Q: What does r²SCAN give for intermetallic Pd3CuGa in Cmcm?
A: The unscreened free-carrier plasma energy ħω_p is 5.55 eV, the smallest principal Drude plasma energy ħω_p is 5.16 eV, the plasmonic quality factor −ε1/ε2 at 633 nm is 0.50, the solar energy absorption of an opaque layer is 34 %, the daylight transmission at 10 nm thickness is 31 % and the spectral width of the indefinite-permittivity range is 0.00 eV.

Task: estimate the r²SCAN result for FeIr in Pnma.
Answer: net spin moment 0.0 μB/atom